DFT results

PBE0-D3(BJ) run on gaseous SbCl3(NCMe), NCMe: acetonitrile finished: Sb-Cl bond distance, center to ligand = 2.351 Å, Sb-N bond distance, center to ligand = 2.984 Å, q(Sb) of the central atom, IAO = 1.11 e, net Bader charge on the Sb center = 1.66 e
ωB97X-D3(BJ) run on gaseous SbCl2I, name: dichloroiodoantimony finished: r(Sb-Cl) (center to ligand) = 2.325 Å, distance between the antimony and iodine atoms = 2.654 Å, ∠Cl–Sb–Cl = 97 deg, smallest chlorine–antimony–iodine angle = 97 deg, largest angle subtended at Sb by Cl and I = 98 deg
ωB97X-D3(BJ) run on gaseous SbCl2(OEt)⁻, doublet, anion of: dichloro(ethoxo)antimony finished: r(Sb-Cl) (center to ligand) = 2.595 Å, distance between the antimony and oxygen atoms = 1.964 Å, ∠Cl–Sb–Cl = 163 deg, chlorine–antimony–oxygen angle = 88 deg
ωB97X-D3(BJ) run on gaseous SbCl2Br⁺, doublet, cation of: bromodichloroantimony finished: r(Sb-Cl) (center to ligand) = 2.248 Å, distance between the antimony and bromine atoms = 2.397 Å, bromine–antimony–chlorine angle = 109 deg, ∠Cl–Sb–Cl = 106 deg
ωB97X-D3(BJ) run on gaseous SbCl2(OEt)⁺, doublet, cation of: dichloro(ethoxo)antimony (remark: the ion is at best metastable) finished: r(Sb-Cl) (center to ligand) = 2.281 Å, distance between the antimony and oxygen atoms = 2.174 Å, ∠Cl–Sb–Cl = 98 deg, smallest chlorine–antimony–oxygen angle = 87 deg, largest angle subtended at Sb by Cl and O = 93 deg